DFT results

With DFT (r2SCAN), we obtain for aluminum on the zinc site (AlZn) in As1 Cs1 P2 Zn4 (P4/mmm) (1 in every 16 substituted) a unit cell dimension a of 4.148 Å, a unit-cell edge length c of 10.36 Å, an average nearest-neighbor distance at the 8-coordinate dopant site of 2.730 Å and a ΔV_atom/V_atom of 0.748 %.

With DFT (r2SCAN), we obtain for aluminum on the nickel site (AlNi) in Ni4 U1 Zn1 (F4̄3m) (1 in every 16 substituted) a unit cell dimension a of 6.826 Å, an average nearest-neighbor distance at the 6-coordinate dopant site of 2.383 Å and a ΔV_atom/V_atom of 1.521 %.

With hybrid DFT (HSE06), we obtain for Cd1 Pb2 Se2 Te1 (P3̄m1) a unit cell dimension a of 4.328 Å, a unit-cell edge length c of 10.61 Å, a D_calc of 7.837 g/cm3, an average nearest-neighbor distance of 3.017 Å and a min. internuclear distance of 2.912 Å.

With DFT (r2SCAN), we obtain for BaY2S3 (C2/m) a unit cell dimension a of 6.989 Å, a unit cell dimension b of 4.030 Å, a unit-cell edge length c of 10.30 Å, a D_calc of 4.709 g/cm3, an average nearest-neighbor distance of 2.840 Å and an average distance from S to its 6 nearest neighbors of 2.900 Å.